gaseous Al(SiHClF)F2
functional: ωB97X-D3(BJ)
dipole moment: 1.30 D

gaseous Co(CO)2(NO)(NMe3), name: dicarbonyl(nitrosyl)(trimethylamine)cobalt
functional: ωB97M-V without VV10//ωB97X-D3(BJ)
remark: spin-contaminated
dipole moment: 4.98 D

gaseous Y(C10H10F7O2)3(bipy) (C10H10F7O2 has SMILES CC(C)(C)C(=O)C=C([O-])C(F)(F)C(F)(F)C(F)(F)F), from the crystal with space group P21/c, 4 formula units per primitive cell, hypothetical packing copied from the Dy analogue
functional: rev-vdW-DF2
dipole moment: 9.08 D
mean Y-O bond length: 2.315 Å
mean Y-N bond length: 2.539 Å

gaseous RuH(cymene)(CH3), cymene: p-cymene
functional: ωB97X-D3(BJ)
dipole moment: 3.32 D

gaseous Hf(CH3O)2Cl2
functional: ωB97X-D3(BJ)
dipole moment: 4.16 D

gaseous RuCl2F3
functional: ωB97X-D3(BJ)
dipole moment: 1.41 D

gaseous Co(Si(OH)3)2Cp(CO)
functional: ωB97X-D3(BJ)
dipole moment: 2.02 D

gaseous Co(CO)(NO)(thf), name: carbonyl(nitrosyl)(tetrahydrofuran)cobalt
functional: ωB97M-V without VV10//ωB97X-D3(BJ)
remark: spin-contaminated
dipole moment: 7.97 D

gaseous Mo(NHSiH2NHSiH2N(CH3)2)(N(CH3)2)3
functional: ωB97X-D3(BJ)
dipole moment: 1.09 D

gaseous MnCp(CO)2(PH3), name: dicarbonyl(cyclopentadienyl)(phosphine)manganese
functional: ωB97M-V without VV10//ωB97X-D3(BJ)
dipole moment: 3.04 D

gaseous Ho(O2CtBu)3, from the crystal with space group P63/m, an ordered model of a disordered crystal
functional: rev-vdW-DF2
dipole moment: 0.32 D
lowest harmonic wavenumber: 6 cm-1

gaseous MoO2(CH3C(O)O)Cl
functional: ωB97X-D3(BJ)
dipole moment: 5.02 D

gaseous MoH2(CH2CHCHCH2)2
functional: ωB97X-D3(BJ)
dipole moment: 0.43 D

gaseous Zr(C11H19O2)4 (C11H19O2 has SMILES CC(C)C(=O)C=C([O-])CC(C)(C)C), from the crystal with space group C2/c, 2 formula units per primitive cell, hypothetical packing copied from the Hf analogue
functional: rev-vdW-DF2
dipole moment: 0.33 D
lowest harmonic wavenumber: 8 cm-1
mean Zr-O bond length: 2.197 Å

gaseous MoH(EtCp)2(HCOO)
functional: ωB97X-D3(BJ)
dipole moment: 3.77 D

gaseous GeCl2(CH3)2
functional: ωB97X-D3(BJ)
dipole moment: 3.23 D

gaseous C9H20BN (SMILES [BH3-][N+]12CCCCC1CCCC2), from the crystal with space group Pnma, 4 formula units per primitive cell
functional: rev-vdW-DF2
dipole moment: 4.48 D
lowest harmonic wavenumber: 122 cm-1
mean B-N bond length: 1.652 Å

gaseous In(CH3C(O)O)(CH3)2
functional: ωB97X-D3(BJ)
dipole moment: 0.48 D

pair of neutral Hf and Tl atoms in vacuum, lowest electronic state found, positive if the Tl end is positive
functional: scalar-relativistic r2SCAN
dipole moment (1.6 Å apart): -3.65 D
dipole moment (1.8 Å apart): -2.02 D
dipole moment (2 Å apart): -1.33 D
dipole moment (2.2 Å apart): -1.02 D
dipole moment (2.4 Å apart): -0.19 D
dipole moment (2.6 Å apart): -0.30 D

gaseous SiHBrClSiBr3
functional: ωB97X-D3(BJ)
dipole moment: 0.76 D

gaseous SeH(OSiMe3), name: hydrido(trimethylsiloxo)selenium
functional: ωB97M-V without VV10//ωB97X-D3(BJ)
dipole moment: 1.29 D

gaseous BBr2GeH2Br
functional: ωB97X-D3(BJ)
dipole moment: 1.73 D

gaseous Nb(CH3CH(CH3)O)I4
functional: ωB97X-D3(BJ)
dipole moment: 4.73 D

gaseous Ru(CH3)CpCl2(CO)
functional: ωB97X-D3(BJ)
dipole moment: 7.74 D

gaseous Mo((CH3)3CNH)((CH3)3CN)(N(CH3)2)2(SiH3)
functional: ωB97X-D3(BJ)
dipole moment: 2.54 D

gaseous W(CH3)3(NH2)3
functional: ωB97X-D3(BJ)
dipole moment: 2.34 D

gaseous Cr(NH2O)(OH)Cl2
functional: ωB97X-D3(BJ)
dipole moment: 4.91 D

gaseous Pt(MeCp)(CH3)2(OH)
functional: ωB97X-D3(BJ)
dipole moment: 2.87 D

gaseous Zr(CH3S)Cl3
functional: ωB97X-D3(BJ)
dipole moment: 2.28 D

gaseous RhHCp(SH)(CO)
functional: ωB97X-D3(BJ)
dipole moment: 4.24 D

gaseous Cr(OHCH2O)(OH)Cl2
functional: ωB97X-D3(BJ)
dipole moment: 4.20 D

gaseous MnEt(CO)4, name: tetracarbonyl(ethyl)manganese
functional: ωB97M-V without VV10//ωB97X-D3(BJ)
dipole moment: 2.32 D